Calculated properties

1. Pb4 S3 Se1(10-10) [R-3m], 4.9 Å film: PBE ⟨d<sub>NN</sub>⟩ 2.778 Å, height difference between the highest and lowest nuclei in the film 3.231 Å, separation of the closest pair of atoms 2.715 Å
2. galena (lead sulfide) [Fm-3m], (001) slab, 14.7 Å film: PBEsol ⟨d<sub>NN</sub>⟩ 2.817 Å, height difference between the highest and lowest nuclei in the film 11.59 Å, separation of the closest pair of atoms 2.778 Å
3. Nb1 S4 Sb1 [P2/m], 2D form, 3 layers: PBE+D3(BJ) ⟨d<sub>NN</sub>⟩ 2.481 Å, height difference Δz between the highest and lowest atoms 14.11 Å, average spacing between adjacent layers 5.578 Å
4. monoclinic HfO2 [P21/c], (001) surface, 7.9 Å film: PBE ⟨d<sub>NN</sub>⟩ 1.993 Å, height difference between the highest and lowest nuclei in the film 7.255 Å, separation of the closest pair of atoms 1.971 Å
5. ruthenium disulfide(001) [Pnnm], 9.0 Å film: r2SCAN ⟨d<sub>NN</sub>⟩ 2.218 Å, height difference between the highest and lowest nuclei in the film 7.238 Å, separation of the closest pair of atoms 2.148 Å
6. AlB2-type niobium diboride(10-11), 8.3 Å film: r2SCAN ⟨d<sub>NN</sub>⟩ 1.953 Å, height difference between the highest and lowest nuclei in the film 6.832 Å, separation of the closest pair of atoms 1.706 Å
7. Al1 As2 B1, (11-20)-cut slab, about 9 Å thick ({110} on the underlying cubic axes), with Sb for the outermost As: PBE ⟨d<sub>NN</sub>⟩ 2.187 Å, height difference Δz between the highest and lowest atoms 8.951 Å, nearest-neighbour separation between a substitutional atom and the host film 2.262 Å
8. Cd1 Se2 Zn1(11-20) [R3m], 8.4 Å film: PBE ⟨d<sub>NN</sub>⟩ 2.490 Å, height difference between the highest and lowest nuclei in the film 7.016 Å, separation of the closest pair of atoms 2.420 Å